DFT results

| Compound | Space group | Case | Theory | Remark | Result |
|---|---|---|---|---|---|
| Ba2Pd6AuB | R-3m | neutral Pd-on-Au antisite, 40-atom cell, from the pure elements | DFT-PBEsol | doubtful | formation energy 0.65 eV |
| scandium tribromide | R-3, rhombohedral | 2D slab, 1-layer-thick film | r2SCAN+D3(BJ) | - | mean distance to the nearest neighbour 2.649 Å; height between the outermost atoms 3.054 Å; lattice constant a 6.690 Å |